{"compound": "zircon-type LaO4V", "system": "He_i center", "method": "r2SCAN", "binding energy of a single interstitial He atom [eV]": -0.67, "relaxation volume of one He interstitial [Å^3]": 2.3, "M_tot(host cell + one He atom) − M_tot(host cell) [Bohr magnetons]": 0.00}
{"compound": "O7Pa2Sr2", "space_group": "No. 227", "system": "He_i center", "method": "SCAN", "remark": "in a cell of 22 atoms", "binding energy of a single interstitial He atom [eV]": -0.66, "relaxation volume of one He interstitial [Å^3]": 2.4}
{"compound": "Ge2Si11Th7", "space_group": "No. 6", "system": "He_i center", "method": "r2SCAN", "binding energy of a single interstitial He atom [eV]": -0.95, "relaxation volume of one He interstitial [Å^3]": 4.4, "M_tot(host cell + one He atom) − M_tot(host cell) [Bohr magnetons]": 0.00}
{"compound": "Ge11Hf6", "space_group": "No. 1", "system": "He_i center", "method": "r2SCAN", "remark": "in a cell of 17 atoms", "binding energy of a single interstitial He atom [eV]": -1.15, "relaxation volume of one He interstitial [Å^3]": 3.3}
{"compound": "RbHf4Ta2N9", "space_group": "P-1", "system": "interstitial He", "method": "r2SCAN", "binding energy of a single interstitial He atom [eV]": -0.02, "relaxation volume of one He interstitial [Å^3]": 1.0, "M_tot(host cell + one He atom) − M_tot(host cell) [Bohr magnetons]": 0.00}
{"compound": "GeNa2O3", "space_group": "No. 36", "system": "He_i center", "method": "PBEsol", "binding energy of a single interstitial He atom [eV]": -0.48, "relaxation volume of one He interstitial [Å^3]": 3.8, "M_tot(host cell + one He atom) − M_tot(host cell) [Bohr magnetons]": 0.00}
{"compound": "anatase-type O2Zr", "space_group": "No. 141", "system": "He_i center", "method": "r2SCAN", "binding energy of a single interstitial He atom [eV]": -0.77, "relaxation volume of one He interstitial [Å^3]": 1.3, "M_tot(host cell + one He atom) − M_tot(host cell) [Bohr magnetons]": 0.00}
{"compound": "Hf6Ni7Ga16", "space_group": "Fm-3m", "system": "interstitial He", "method": "r2SCAN", "binding energy of a single interstitial He atom [eV]": -2.56, "relaxation volume of one He interstitial [Å^3]": 8.6, "M_tot(host cell + one He atom) − M_tot(host cell) [Bohr magnetons]": 0.00}
{"compound": "Na2O9Ti4", "space_group": "No. 12", "system": "He_i center", "method": "r2SCAN", "binding energy of a single interstitial He atom [eV]": -0.61, "relaxation volume of one He interstitial [Å^3]": 4.7, "M_tot(host cell + one He atom) − M_tot(host cell) [Bohr magnetons]": 0.00}
{"compound": "Ca3CrN3", "space_group": "No. 176", "system": "He_i center", "method": "r2SCAN", "remark": "in a cell of 14 atoms", "binding energy of a single interstitial He atom [eV]": -0.65, "relaxation volume of one He interstitial [Å^3]": -0.5}
{"compound": "CsPt8Si8", "space_group": "No. 88", "system": "He_i center", "method": "r2SCAN", "binding energy of a single interstitial He atom [eV]": -0.18, "relaxation volume of one He interstitial [Å^3]": 1.1, "M_tot(host cell + one He atom) − M_tot(host cell) [Bohr magnetons]": 0.00}
{"compound": "Ge2S6Sc7", "space_group": "No. 225", "system": "He_i center", "method": "r2SCAN", "binding energy of a single interstitial He atom [eV]": -0.36, "relaxation volume of one He interstitial [Å^3]": 2.8, "M_tot(host cell + one He atom) − M_tot(host cell) [Bohr magnetons]": 0.00}